Calculated properties

harmonic transition-state theory on optB88-vdW//rev-vdW-DF2 gives the reaction AlCl2I* → AlClI* + Cl* on Al/Cu-terminated η2-CuAl(001) (axes b < c < a) (remark: the same calculation in rev-vdW-DF2 missed its lab check on barriers; the saddle is mainly another motion than the bond's breaking) a log10 of the forward rate constant in s⁻¹ (200 °C) of 9.0, a log10 of the forward rate constant in s⁻¹ (300 °C) of 9.8, a log10 of the forward rate constant in s⁻¹ (400 °C) of 10.3, a log10 of the backward rate constant in s⁻¹ (300 °C, per site at unit coverages) of 9.8 and a log10 of the reaction probability per collision from the gas (300 °C) of 0.0. RPBE predicts that in-plane diffusion of H in the Σ = 7 (321)[-111] symmetric tilt grain boundary of Ir (fcc) (remark: the same calculation in r2SCAN missed its lab check) has a segregation energy from its most stable site in bulk Ir (negative if bound) of -0.68 eV. LAK with a full core hole on r2SCAN geometries gives an O atom (of a hydroxyl; neighbours In at 2.24 Å (which has 6 O), In at 2.28 Å (5 O), In at 2.33 Å (6 O); H at 1.004 Å; 1.0 Å from the defect) at interstitial H (charge +1; as a hydroxyl; nearest metals In at 2.6 Å, In at 2.6 Å, In at 2.6 Å, In at 2.8 Å and In at 3.2 Å) in a-InGaO (In:Ga = 3:1) (smeared by 1 eV, energy axis anchored to the peak position measured for ZnO) (remark: such values missed their lab check; a learned potential made the glass; includes a lasting rearrangement of the glass) an onset of the O K-edge absorption (where the cross-section reaches 0.25 Mb) of 533.01 eV, a centroid of the O K-edge absorption (over 528 to 548 eV) of 539.37 eV, a peak energy of the O K-edge absorption (1st of 2 peaks) of 534.2 eV and a peak energy of the O K-edge absorption (2nd of 2 peaks) of 539.5 eV. r2SCAN molecular dynamics gives the recoil ejection of H from the surface of H-covered Si(110) (one H on each first-layer Si) after incorporating 1.6 HCl units per nm² of surface (H atom 1.12 Å below the topmost atom, with 1 H-Si bond to the surface, recoil along the outward surface normal, 1.25 nm² cell, 0 K) (remark: not checked against measurements) an outward kinetic energy left to the H once it has escaped (estimated after a recoil of 4.086 eV) of 0.09 eV and an outward kinetic energy left to the H once it has escaped (estimated after a recoil of 5.462 eV) of 1.60 eV. PBEsol at r2SCAN's lattice predicts that Cl on O's site next to interstitial H in Cu2O (Pn-3m) (charge 0, C1 symmetry, local vibrational mode: the highest of 3, mainly a stretch of Cu-H) (remark: the structure may be metastable in r2SCAN; may depend on the cell's size and k-points) has a harmonic wavenumber of 1467 cm-1. PBEsol on r2SCAN+rVV10 geometries gives an unsupported ultrathin film of rutile-phase TiO₂ (P42/mnm) consisting of 6 cation planes parallel to (110) (p(2×1), clean surfaces, 1 Ge on Ti sites per 38 Å², dopants one cation layer below the surface) (remark: the same calculation in r2SCAN+rVV10 missed its lab check) a segregation energy from the film's middle (negative if favorable) of -0.011 eV per Ge. B3LYP-D4/C-PCM predicts that the first transition state in the aqueous cleavage of the Si-O bond of Si(OSiH3)(OH)2-OSiH3 (a cluster model of SiO2) by F⁻ (6 further explicit waters, etchant at 1 mol/L, associative path; at this point: Si-F forms) has a Si-O distance (bond to the leaving group) of 1.671 Å, a magnitude of the imaginary frequency of 137 cm-1, a Si-F distance (forming bond) of 2.193 Å and an angle between the forming bond and the bond to the leaving group of 176 degrees. PBE0-D3(BJ) on r2SCAN+rVV10 geometries predicts that the reaction As-Se + HF → As-F + H-Se of one molecule with one As-Se bond in amorphous As2Se3 (at one 2.41 Å bond picked for a low transition state, with the attacked As bonded to 3 Se, and the leaving Se to 2 As at an angle of 89° to the bond) (remark: the same calculation in r2SCAN+rVV10 missed its lab check on reaction energies; a learned potential made the glass) has a reaction energy (from the free gas and the empty glass, negative if favourable) of 0.26 eV.